Computed values

- Ca2Pt2In3Ga in Cm, substitutional tantalum on the calcium site (next to 3 Ga, 7 In and 3 Pt), 1 of 8 replaced: PBEsol mean density of states in a window of roughly ±0.4 eV centred on E_F 0.429 states/eV per atom
- IrPt2S6 in C2/m, neutral sulfur vacancy defect (next to 3 Pt), simulation box of 27 atoms: vdW-DF-cx mean density of states in a window of roughly ±0.4 eV centred on E_F 0.412 states/eV per atom
- AgSnF6 in P-1, neutral tin vacancy defect, simulation box of 32 atoms: r2SCAN mean density of states in a window of roughly ±0.4 eV centred on E_F 0.327 states/eV per atom
- Mg4Al7Ge in C2, far configuration: PBEsol mean density of states in a window of roughly ±0.4 eV centred on E_F 0.429 states/eV per atom
- Pt6Pd2B in Fm-3m, substitutional zinc on the platinum site, 1 of 24 replaced: vdW-DF2 mean density of states in a window of roughly ±0.4 eV centred on E_F 1.121 states/eV per atom
- NiCo2Ge2 in Pmma, substitutional gold on the cobalt site (10-fold site), 1 of 12 replaced: WC mean density of states in a window of roughly ±0.4 eV centred on E_F 0.708 states/eV per atom
- Hf4TaNb3N8 in Pm, neutral hafnium vacancy defect (site 2 of 4), simulation box of 32 atoms: r2SCAN+SOC mean density of states in a window of roughly ±0.4 eV centred on E_F 0.329 states/eV per atom
- Sr2YRh4Sb3 in P-4m2, neutral Rh vacancy (site 3 of 3), 30-atom cell: r2SCAN+SOC mean density of states in a window of roughly ±0.4 eV centred on E_F 0.617 states/eV per atom